Crystal & Symmetry & Functional & Mean atomic volume [A^3/atom] \\
\hline
U2Ir3Al & R-3m & r2SCAN & 17.5 \\